First-principles data

crystal, symmetry, system, theory, remark, surface energy σ [J/m2]
PtNiGeSi(100) surface, P21, film thickness 4.9 Å, GGA-PBE, -, 0.58
Si2GeN4(010) surface, P21/m, film thickness 4.4 Å, DFT-LDA, -, 2.98
Sc2CN, P4/mmm, "(110) surface, 6.9 Å film", GGA-PBE, -, 1.21
KMo2AgC2(11-20) surface, P-6m2, film thickness 4.7 Å, GGA-PBEsol, -, 1.32
NbSi3C4, P3m1, "(11-20) surface, 4.7 Å film", MACE-MPA-0 (machine-learned potential), -, 2.11
hafnia(100) surface, Pca21, film thickness 7.8 Å, PET-MAD-S 1.6 (machine-learned potential), -, 1.49
orthorhombic lanthanum tantalate(010) surface, -, film thickness 7.3 Å, MACE-MPA-0 (machine-learned potential), -, 0.68
Al5N3As2(100) surface, I-4m2, film thickness 7.1 Å, GGA-PBE, -, 0.82
RuNiAl3, I4mm, "(110) surface, 6.5 Å film", GGA-PBEsol, -, 1.78
ScTaRu2(110) surface, Fm-3m, film thickness 4.4 Å, r²SCAN+SOC, doubtful: it includes the strain energy of another functional's geometry, 2.28
ZnSiO3, C2/m, "(100) surface, 5.9 Å film", PBEsol+D3(BJ), doubtful: it includes the strain energy of another functional's geometry, 1.06
TiIn, P-6m2, "(11-20) surface, 9.3 Å film", GGA-PBE, -, 1.00
ZrWC, P3m1, "(11-20) surface, 6.2 Å film", SevenNet-l3i5 (machine-learned potential), -, 2.75
B2 CoFe, Pm-3m, "(110) surface, 8.0 Å film", PET-OMat-S (machine-learned potential), -, 2.32
MgBe2As2(11-20) surface, P-3m1, film thickness 7.5 Å, LAK, doubtful: it includes the strain energy of another functional's geometry, 0.63
wurtzite CuCl, P63mc, "(11-20) surface, 5.7 Å film", GGA-PBE, -, -0.07
C14 HfAl2(10-10) surface, -, film thickness 4.5 Å, DFT-LDA, doubtful: it includes the strain energy of another functional's geometry, 1.89
rock-salt AgCl, Fm-3m, "(001) surface, 16.3 Å film", r²SCAN, doubtful: it includes the strain energy of another functional's geometry, 0.19
B1 lanthanum antimonide(110) surface, -, film thickness 4.6 Å, GGA-PBEsol, -, 0.91
tetragonal chromium monoboride(110) surface, I41/amd, film thickness 4.1 Å, GGA-PBEsol, -, 3.33
rock-salt HfN, Fm-3m, "(001) surface, 11.3 Å film", MACE-MPA-0 (machine-learned potential), -, 1.38
ordered ZnS0.5Se0.5(11-20) surface, P3m1, film thickness 7.7 Å, BLYP+D3, doubtful: it includes the strain energy of another functional's geometry, 0.74
ordered Hf0.5Ti0.5Si(010) surface, P21/m, film thickness 7.4 Å, PET-OMat-S (machine-learned potential), -, 1.84
layered hexagonal aluminum nitride(11-20) surface, P63/mmc, film thickness 9.9 Å, GGA-PBEsol, -, 2.14
ordered In0.4Ga0.2Al0.4P(11-20) surface, R3m, film thickness 8.0 Å, GGA-PBEsol, doubtful: it includes the strain energy of another functional's geometry, 0.76
lithium hexafluoroplatinate(IV), P42/mnm, "(001) face, film thickness 18.3 Å", GGA-PBEsol, -, 0.32
NaHg2, P6/mmm, "(10-10) surface, 13.5 Å film", PW91, doubtful: it includes the strain energy of another functional's geometry, 0.39
B11 TiCu(110) surface, -, film thickness 6.6 Å, EAM (force field), -, 1.51
GaAlN2, P3m1, "(11-20) surface, 7.9 Å film", PBE+D3(BJ), doubtful: it includes the strain energy of another functional's geometry, 2.37
half-Heusler NbRuSb(110) surface, F-43m, film thickness 8.7 Å, r²SCAN, -, 1.96
ordered W0.5Mo0.5Ge0.5Si1.5(110) surface, P4mm, film thickness 4.6 Å, GGA-PBE, -, 2.00
HfIrSi2(100) surface, Pmn21, film thickness 8.1 Å, GGA-PBEsol, doubtful: it includes the strain energy of another functional's geometry, 1.71